Simulation summary

## adlayer of hfac on Ru(0001), 1.59 nm² cell, hfac: hexafluoroacetylacetonate
RPBE//rev-vdW-DF2 results
remark: not checked against measurements; a forced packing, past saturation
⟨ΔE$_f$⟩ per adsorbate at 3.8 nm⁻² vs. H$_2$O(g), CH$_4$(g), HF(g), H$_2$(g): 13.16 eV
⟨ΔE$_f$⟩ per adsorbate at 4.4 nm⁻² vs. H$_2$O(g), CH$_4$(g), HF(g), H$_2$(g): 13.51 eV